Calculated properties

Sc3RhO [Cmcm, No. 63] | r2SCAN | Rh-site V_zz -4.83 ×10²¹ V/m² | EFG asymmetry (Rh) 0.99 | O-site V_zz 1.68 ×10²¹ V/m² | EFG asymmetry (O) 0.29 | O quadrupolar coupling constant C_Q (absolute value) 1.04 MHz | highest nuclear quadrupole resonance frequency of oxygen 0.307 MHz